Computed values

Measurements on BaCl2 (Pnma) find a bulk modulus of 47.2 GPa. We ran r2SCAN+rVV10 on barium chloride (BaCl2) [R-3m] and found that its bulk modulus B is 17 GPa.